Simulation summary

Task: estimate the harmonic transition-state theory on RPBE//rev-vdW-DF2 result for P2* dissociation to 2 P* on Mo(321) (remark: no saddle, as the path falls straight to the products).
Answer: log10 of the forward rate constant in s⁻¹ (200 °C) 11.4, log10 of the forward rate constant in s⁻¹ (300 °C) 11.6, log10 of the forward rate constant in s⁻¹ (400 °C) 11.8 and log10 of the backward rate constant in s⁻¹ (300 °C, per site at unit coverages) -0.8

Q: What does hybrid DFT (HSE06) give for wurtzite Al0.83Sc0.17N with Ga on 33.3% of the cation sites (stress-free, one quasi-random Al24Ga16Sc8N48 cell)?
A: The longitudinal sound speed along c at open circuit is 8.79 km/s.

Task: estimate the ωB97M-V//ωB97X-D3(BJ) result for gaseous Ni(MeCp)F (name: fluoro(methylcyclopentadienyl)nickel).
Answer: ground-state spin multiplicity 3

Q: What does r2SCAN + T-matrix and Boltzmann transport give for a copper interstitial in zinc blende GaP (F$\bar{4}$3m) (defect charge +1, concentration 1e20 cm⁻³, carrier-phonon scattering not included) (remark: this method missed its lab check on dopants that give free carriers; the defect's scattering is probably a little low)?
A: The mean phonon-defect scattering rate (0.5 THz) is 0.015 ns⁻¹, the mean phonon-defect scattering rate (1 THz) is 0.54 ns⁻¹, the mean phonon-defect scattering rate (1.5 THz) is 17 ns⁻¹, the mean phonon-defect scattering rate (2 THz) is 180 ns⁻¹ and the mean phonon-defect scattering rate (3 THz) is 57 ns⁻¹.

Q: What does r2SCAN+rVV10 give for antipolar o-Hf$_{0.5}$Zr$_{0.5}$O$_2$ (Pbca) with 6.25% Mn cation substitution compensated by 3.12% vacancies on the O sublattice (no applied stress, one SQS realization with cell contents Hf$_{15}$Zr$_{15}$Mn$_2$O$_{62}$)?
A: The effective coordination number of O is 3.4 and the mean bond length of O is 2.134 Å.

Q: What does LAK on r2SCAN geometries give for an O atom (bonded to 2 Ga and 1 Zn; 2.28 Å from the defect) at interstitial H (charge -1; as a hydroxyl; nearest metals Zn at 2.4 Å, Ga at 2.6 Å, In at 2.6 Å, In at 2.7 Å and Ga at 2.9 Å) in reduced-density amorphous InGaZnO$_4$ (ρ = 5.24 g cm⁻³) (remark: such values missed their lab check; a learned potential made the glass; metals trap two of the electrons, and in HSE06 such forms are almost never as stable as charge +1)?
A: The quadrupole coupling C_Q of ¹⁷O is 4.47 MHz.

Task: estimate the r2SCAN+rVV10//rev-vdW-DF2 result for the CH$_3$NC(CH$_3$)NCH adsorbate on the Al/Rh-terminated RhAl(110) facet (remark: the same calculation in rev-vdW-DF2 missed its lab check).
Answer: formation energy (against CH4(g), NH3(g) and H2(g)) 4.73 eV

Q: What does DFT (r2SCAN) give for an O atom (bonded to 3 In and 1 Ga; 3.39 Å from the defect) at an O vacancy holding one H (charge +1; as H on metal; the missing O was bonded to 2 In and 1 Ga; nearest metals Ga at 1.9 Å, In at 2.2 Å, In at 2.4 Å, Ga at 3.0 Å and Ga at 3.4 Å) in amorphous In-Ga-O with In:Ga = 1:2 (remark: not checked against measurements; a learned potential made the glass; without the cell's charged background, about 0.2 eV higher per unit of positive charge; with the core hole its sign may differ)?
A: The initial-state O 1s binding-energy shift (relative to its element's mean in the defect-free film) is 0.22 eV and the initial-state O 1s binding-energy shift (relative to the same atom without the defect) is -0.08 eV.